Computed values

silver subfluoride (Ag2F) (P-3m1), (11-20) slab, 7.6 Å film by r2SCAN+SOC -> density of states within about 0.2 eV of the Fermi level 0.114 states/eV per atom
ordered NiGe0.5Si0.5 (P21), (100) slab, 13.7 Å film by r²SCAN -> density of states within about 0.2 eV of the Fermi level 0.370 states/eV per atom
K3PtO2 (P42/mnm), (100) slab, 9.4 Å film by GGA-PBE -> density of states within about 0.2 eV of the Fermi level 1.464 states/eV per atom
bcc wolfram, (110) slab, 8.9 Å film by GGA-PBE -> density of states within about 0.2 eV of the Fermi level 0.730 states/eV per atom
Ti2Mo2CN (Imm2), (100) slab, 4.2 Å film by GGA-PBE -> density of states within about 0.2 eV of the Fermi level 0.725 states/eV per atom
scandium dodecaboride (Fm-3m), (001) slab, 3.7 Å film by optB88-vdW -> density of states within about 0.2 eV of the Fermi level 0.419 states/eV per atom
yttrium(III) phosphide (Fm-3m) by LDA -> density of states within about 0.2 eV of the Fermi level 0.118 states/eV per atom
molybdenum, (001) thin film, about 11 Å thick by r²SCAN -> density of states within about 0.2 eV of the Fermi level 0.888 states/eV per atom